Simulation summary

Task: estimate the r2SCAN result for ordered Sn0.5Ge0.5Se (space group C2/m).
Answer: total-energy difference E − E(ordered C2/m) -2.317 meV per atom

Q: What does SevenNet-l3i5 (machine-learned potential) give for Ta2SnS6 (space group P1) (P1 site ordering) (remark: doubtful: it includes the strain energy of another functional's geometry)?
A: The total-energy difference E − E(ordered C2/m) is 20.97 meV per atom.